DFT results

- MnC2O6 (R-3), sheet, 2 layers: r²SCAN net spin moment 0.33 μ_B/atom
- tetragonal CrPt5 intermetallic (P4/mmm): HSE06 net spin moment 0.31 μ_B/atom